crystal & symmetry & system & theory & remark & result \\
\hline
2H-AlN & - & germanium replacing aluminum neighboring yttrium replacing aluminum (Ge$_\text{Al}$–Y$_\text{Al}$), charge 0, spin 1/2, about C1 symmetry & r2SCAN on HSE06 geometries & this charge is never the stable one & spin population summed over all Al atoms 0.13 electrons; spin population summed over all Ge atoms 0.27 electrons; spin population summed over all N atoms 0.48 electrons; spin population summed over all Y atoms 0.11 electrons \\
sapphire (Al$_{2}$O$_{3}$) & - & calcium replacing aluminum neighboring chlorine replacing oxygen (Ca$_\text{Al}$–Cl$_\text{O}$), charge +1, spin 1/2, about C1 symmetry & HSE06 hybrid DFT & - & spin population summed over all Al atoms -0.01 electrons; spin population summed over all Ca atoms 0.02 electrons; spin population summed over all Cl atoms 0.00 electrons; spin population summed over all O atoms 1.00 electrons \\
4H-SiC & P63mc & Al on Si's site next to O on C's site, 4H polytype, charge 0, spin 1/2, on the hexagonal site of C and the quasi-cubic site of Si, about C1 symmetry & PBEsol on HSE06 geometries & - & spin population summed over all Al atoms 0.02 electrons; spin population summed over all C atoms 0.23 electrons; spin population summed over all O atoms 0.10 electrons; spin population summed over all Si atoms 0.65 electrons \\
monoclinic O$_{2}$Zr & - & aluminum replacing zirconium neighboring yttrium replacing zirconium (Al$_\text{Zr}$–Y$_\text{Zr}$), charge -1, spin 1/2, about C1 symmetry & DD-PBE0 on HSE06 geometries & this charge is never the stable one & spin population summed over all Al atoms -0.01 electrons; spin population summed over all O atoms 1.02 electrons; spin population summed over all Y atoms 0.01 electrons; spin population summed over all Zr atoms -0.02 electrons \\
monoclinic HfO$_{2}$ & P2$_{1}$/c & aluminum replacing hafnium neighboring indium replacing hafnium (Al$_\text{Hf}$–In$_\text{Hf}$), charge -1, spin 1/2, about C1 symmetry & DD-PBE0 on HSE06 geometries & this charge is never the stable one & spin population summed over all Al atoms -0.01 electrons; spin population summed over all Hf atoms -0.02 electrons; spin population summed over all In atoms 0.01 electrons; spin population summed over all O atoms 1.02 electrons \\
Si2N2O & Cmc21 & Al on Si's site next to F on O's site, charge -1, spin 1/2, about C1 symmetry & PBEsol on HSE06 geometries & this charge is never the stable one & spin population summed over all Al atoms 0.12 electrons; spin population summed over all F atoms 0.15 electrons; spin population summed over all N atoms 0.23 electrons; spin population summed over all O atoms 0.04 electrons; spin population summed over all Si atoms 0.46 electrons \\
diamond-cubic Ge & Fd-3m & Al on Ge's site next to S on Ge's site, at the measured lattice, charge 0, spin 1/2, about C3v symmetry & PBEsol on HSE06 geometries & the cell is far too small for this state; sensitive to the k-mesh & spin population summed over all Al atoms 0.01 electrons; spin population summed over all Ge atoms 0.94 electrons; spin population summed over all S atoms 0.05 electrons \\
hexagonal La2O3 & P-3m1 & Al on La's site next to a vacancy of O, charge -1, spin 1/2, on the O site with 4 La at a mean 2.39 Å, about Cs symmetry & HSE06 hybrid DFT & - & spin population summed over all Al atoms 0.00 electrons; spin population summed over all La atoms 0.61 electrons; spin population summed over all O atoms 0.39 electrons \\